DFT results

the SiH2CH3/NiSi(111) adsorption system (Ni/Si-terminated, 2.6 PF3/nm² preadsorbed) (surface cell area 1.16 nm²) was studied in rev-vdW-DF2 (remark: the layer rearranges into a higher form than its reference, and a lower one may exist), where its nearest-neighbor distance from adsorbate Si to surface Si equals 2.36 angstrom, its internal C-H bond length of the adsorbate equals 1.10 angstrom, its internal C-Si bond length of the adsorbate equals 1.88 angstrom and its internal Si-H bond length of the adsorbate equals 1.50 angstrom. F interstitial in amorphous In-Ga-Zn-O (In:Ga:Zn = 1:4:1) (site where it relaxes to a fluoride ion in the -1 charge state, F coordinated to Ga (1.90 Å) and In (2.19 Å), Fermi level at the CBM, relative to ½F2) was studied in HSE (remark: a learned potential made the glass; not checked against measurements; one site in one model; includes a lasting rearrangement of the glass), where its formation energy in charge state -1 equals -3.81 eV. Within rev-vdW-DF2, the band of the wag of NH2 bonded to Ga (2 modes per cell) at the reacting site before the step N-H* + SiMe3(NMe2) → N-SiMe3* + HNMe2 on NH2/H-terminated GaN(10-10) (one NH2 on each surface Ga, one H on each surface N) (cell area 1.0 nm²) is found to have a harmonic vibrational frequency (intensity-weighted average) of 705 cm⁻¹. An In atom (bonded to 6 O; 2.57 Å from the defect) at interstitial H (charge +1; as a hydroxyl; nearest metals In at 2.6 Å, In at 2.6 Å, In at 2.6 Å, In at 2.8 Å and In at 3.4 Å) in amorphous In-Zn oxide (In:Zn = 5:1) was studied in r²SCAN (remark: not checked against measurements; a learned potential made the glass; without the cell's charged background, about 0.2 eV higher per unit of positive charge; with the core hole its sign may differ), where its In 1s binding energy shift in the initial-state approximation, relative to the In mean in the pristine film equals -0.24 eV and its initial-state In 1s core-level binding energy shift relative to the same atom in the defect-free structure equals 0.01 eV. Within harmonic transition-state theory on r2SCAN+rVV10//rev-vdW-DF2, H loss from Si3H8* to give SiH3SiH2SiH2* and H* on the Si-terminated (110) facet of Mo3Si already carrying 7.4 Br adatoms per nm² (surface cell area 1.35 nm²) (remark: the same calculation in rev-vdW-DF2 missed its lab check on clean surfaces' barriers; the layer rearranges into a higher form than its reference, and a lower one may exist; only an estimate, as no saddle converged) is found to have a base-10 logarithm of the per-site reverse rate constant in s⁻¹ at 300 °C and unit coverages of 5.2 and a log10 of the reactive sticking coefficient at 300 °C, neglecting site blocking by the layer of -11.7. V_O near the Al2SiO5/GaN(0001) interface (0.8 Å into the amorphous Al2SiO5 from interface 1, the Ga face, (0001), of GaN against Al2SiO5, at a site bonded to 2 Al + 1 Ga, Fermi level at the VBM of GaN, against O2 molecules) was studied in r²SCAN (remark: one site in one model; a lower structure may be missing; not checked against measurements), where its defect formation energy in charge state +2 equals 1.28 eV. The band of the antisymmetric Mo-O stretch of O bonded to C and three Mo (one mode per cell) at the reacting site before the step OMe* → H2C=O* + H* (earlier: OMe is adsorbed alone) on clean Mo(110) surface (cell area 1.1 nm²) was studied in rev-vdW-DF2, where its average length of the bonds undergoing the stretching vibration equals 2.218 angstrom. a single Ti atom adsorbed at the B step edge (triangular microfacet) of Co(0001) was studied in r2SCAN+rVV10 (remark: this method missed its lab check on metal adatoms), where its adsorption energy at the step foot, relative to the free atom (negative = bound) equals -5.433 eV. the reaction Ir(CH2CHCH2)(CO)3* → Ir(CO)3* + CH2CHCH2* on Ir(111) precovered with 3.1 CH2CHCH2 per nm² (1.61 nm² cell) was studied in harmonic transition-state theory on r2SCAN+rVV10//rev-vdW-DF2 (remark: the same calculation in rev-vdW-DF2 missed its lab check on clean surfaces' barriers; a bond is so stretched that an adsorbate may be little more than its pieces; a ligand is bound by another atom than usual; the barrier may be far too high, as the path may not begin at the reactant's lowest pose; may be too fast, as any rise to the separated fragments isn't counted), where its log10 of the forward rate constant in s⁻¹ at 200 °C equals 4.9, its log10 of the forward rate constant in s⁻¹ at 300 °C equals 6.5 and its log10 of the forward rate constant in s⁻¹ at 400 °C equals 7.6. Within TASK, vacant O site near the boundary between non-crystalline La2O3 and non-crystalline HfO2 (z = 4.5 Å into a-La2O3 (z = 0 at interface 2), bonding neighbors: 4 La) (remark: one site in one model; not converged with the cell's size; a lower structure may be missing; the same calculation in HSE06 missed its lab check) is found to have an effective correlation energy U_eff at charge state +1 of 1.33 eV. Within LAK on r2SCAN geometries, an O atom (bonded to 1 Ga and 3 Zn at 1.81 to 2.10 Å) in amorphous Ga-Zn oxide (Ga:Zn = 1:2) (defect-free, quenched sample 3) (remark: such values missed their lab check; a learned potential made the glass) is found to have an oxygen-17 quadrupolar coupling C_Q of 3.12 MHz. The reaction AsH3(g) → AsH2* + H* (dissociative adsorption; AsH2 goes to the In atom and H to the As atom) at two bonded surface atoms (bare In and bare As) on clean InAs (110) (1.57 nm² surface cell) was studied in transition-state theory on r2SCAN+rVV10 (remark: this method missed its lab check on barriers), where its log rate (base 10, s⁻¹ per free site) with the gas at 1 Torr as the initial state, at 400 °C equals -1.9, its log rate (base 10, s⁻¹ per free site) with the gas at 1 Torr as the initial state, at 550 °C equals -1.0, its log rate (base 10, s⁻¹ per free site) with the gas at 1 Torr as the initial state, at 700 °C equals -0.4, its log k (base 10, s⁻¹) referenced to the adsorbed state, T = 400 °C equals 4.0, its log k (base 10, s⁻¹) referenced to the adsorbed state, T = 550 °C equals 5.5 and its log k (base 10, s⁻¹) referenced to the adsorbed state, T = 700 °C equals 6.5. Within DD-r2SCAN, the La–vacancy complex (La_{Zr}–V_{O}) in HZO (HfZrO4) (Pc) (O site, 1 Hf + 2 Zr neighbours at a mean 2.11 Å, net moment 1 μB at charge 0 and 0 μB at charge -1) is found to have a configuration coordinate displacement ΔQ for the 0/-1 transition of 2.13 amu^½ Å and a largest single-atom relaxation between charge states 0 and -1 of 0.13 angstrom. A freestanding (100) thin film (t = 1.91 nm) of osmium monosilicide (OsSi) (Pm-3m) (13-layer slab, Si-terminated on both sides) was studied in r²SCAN (remark: magnetic here, unlike the bulk, perhaps spuriously), where its relaxed interlayer spacing d_1,2 (layers numbered from the top) equals 1.481 angstrom, its relaxed interlayer spacing d_2,3 (layers numbered from the top) equals 1.441 angstrom and its relaxed interlayer spacing d_3,4 (layers numbered from the top) equals 1.500 angstrom. Within HSE06 ΔSCF, an O atom (bonded to 3 Al at 1.77 to 1.85 Å; 3.2 Å from the defect's centre; 3.5 Å into the amorphous Al2O3 from the interface) at an O vacancy (charge +2; 1.2 Å into the amorphous Al2O3 from the interface) in a stack of a-Al2O3/a-InGa3Zn2O8 stack (remark: atoms' shifts narrowly missed their lab check; one small model of the interface; includes a wider rearrangement of the stack; atoms move off their sites) is found to have an O 1s binding energy shift relative to the average inside the defect-free amorphous Al2O3 of 0.82 eV. Within HSE, Pt on Si's site near the interface of pseudomorphic Si0.75Ge0.25 on Si(001) (1.9 Å into Si from interface 1, 4-fold Si-coordinated site) (remark: one site in one model; one charge is only metastable) is found to have a defect level above the Si0.75Ge0.25 VBM for a change of charge from +2 to +1 with atoms frozen in the initial-state geometry of -0.06 eV, an E_relax after vertical transition (+2 → +1) of 0.13 eV, a defect level above the Si0.75Ge0.25 VBM for a change of charge from +1 to +2 with atoms frozen in the initial-state geometry of -0.28 eV, an E_relax after vertical transition (+1 → +2) of 0.09 eV and a configuration coordinate displacement ΔQ for the +2/+1 transition of 2.3 amu^½ Å. the reaction SiH3N(CH3)2* → SiH2N(CH3)2* + H* on Si-terminated NiSi2(111) precovered with 3.5 N(CH3)2 per nm² (1.15 nm² cell) was studied in optB88-vdW//rev-vdW-DF2 (remark: the same calculation in rev-vdW-DF2 missed its lab check on clean surfaces' barriers), where its Ea from the adsorbed reactant equals 0.90 eV and its apparent activation barrier, referenced to the gas-phase reactant equals 0.26 eV. Within ωB97M-V/SMD//B3LYP-D4, the wet-etch step in which aqueous F⁻ breaks the Si-Ge bond of the SiGe cluster model SiF3-Ge(GeH3)3 (explicit solvation by 3 further H2O, 1 mol dm⁻³ etchant, by an associative mechanism) (remark: this method missed its lab check; no saddle was found, so a constrained structure stands in for it) is found to have a first transition-state free energy referenced to the reactants at infinite separation (silicon–fluorine bond formation, 25 °C) of 31.3 kJ mol⁻¹. Within LAK on r2SCAN geometries, an O atom (bonded to 3 Ga at 1.81 to 1.93 Å) in amorphous In-Ga oxide (In:Ga = 1:5) (defect-free, quenched sample 4) (remark: such values missed their lab check; a learned potential made the glass) is found to have an oxygen-17 quadrupolar coupling C_Q of 3.88 MHz. S on O's site in rutile SnO2 (P42/mnm) (net spin 0 μB at charge +6 and 1 μB at charge +5, in a metastable form at charge +5) was studied in HSE (remark: it has rearranged away from the named sites; one charge is never the lowest (negative U); the same atoms are lower as another defect; an unsure charge correction; such values missed their lab check), where its Franck–Condon shift dFC in charge state +6, from the geometry of charge state +5 equals 2.81 eV. An ordered monolayer of the amine C12H27N (R-NH2 → RNH2*, R = dodecyl) on bare tetragonal SrTiO3(001), SrO-ended (4.95 molecules/nm², 3 per cell) was studied in rev-vdW-DF2 (remark: this kind of calculation missed its lab check; such changes were mostly too negative), where its surface-dipole contribution to the work function change on coating (vacuum-level step, no band bending) equals -0.42 eV. Within HSE, the vacancy–H complex (V_{In}–H_{i}) in IGZO (InGaZnO4) (P2/m) (cation-ordered model, 6-fold O-coordinated In site, mean neighbour distance 2.19 Å, spin moment 2 μB at charge +2 and 1 μB at charge +1) (remark: the same atoms are lower as another defect; one vibration describes it poorly; from an extrapolated curve; such values missed their lab check) is found to have a Huang-Rhys parameter for charge state +2, from the relaxed geometry of charge state +1 of 84. Within r2SCAN+rVV10, the reaction Si-C + HCl → Si-Cl + H-C of one molecule with one Si-C bond in amorphous SiOCN (hydrogen content 11 at.%, cell composition Si40O40N18C10H14) (in the activated complex, from one site chosen for its low-lying saddle point, scissile bond 1.98 Å, target Si with a first shell of 3 O and 1 C, leaving C with 2 H and 2 Si at 101°, 102° and 140° to the scissile bond) (remark: the glass is a bond-switching model; a higher saddle may lie on the way) is found to have an imaginary frequency ν‡ with the rest of the glass network frozen of 171 cm⁻¹, a r(Si_attacked–C_leaving) of 3.85 angstrom, a distance from the molecule-derived Cl to the attacked Si site of 4.19 angstrom, a Cl(molecule)–H(transferred) distance of 3.23 angstrom and a distance between the leaving C and the transferred H of 1.09 angstrom. Within r²SCAN, B on Be's site in wurtzite BeO (P63mc) (net spin 0 μB at charge +1 and 1 μB at charge 0) (remark: one charge is never the lowest (negative U); such energies were too low in their lab check) is found to have a vertical photoionisation energy for electron release from charge state 0 of 5.17 eV and a vertical emission energy for radiative capture of a hole by the defect in charge state 0 of 3.39 eV.